First-principles data

Q: What does MS-PBEl give for orthorhombic Y$_{2}$GaTe(001) surface (space group Cmcm) (d$_{slab}$ = 10.3 Å)?
A: The work function φ is 2.9 eV.

Q: What does HISS give for gamma-CuTi-type TiAg(101) surface (d$_{slab}$ = 8.1 Å)?
A: The work function φ is 4.2 eV.

Q: What does DFT-LDA give for hexagonal LaMn$_{6}$Sn$_{4}$Ge$_{2}$(10$\bar{1}$1) surface (space group P6/mmm) (d$_{slab}$ = 4.1 Å)?
A: The work function φ is 4.5 eV.

Q: What does r2SCAN-L give for tetragonal CaPdCuGa$_{2}$(100) surface (space group I$\bar{4}$m2) (d$_{slab}$ = 8.5 Å)?
A: The work function φ is 3.8 eV.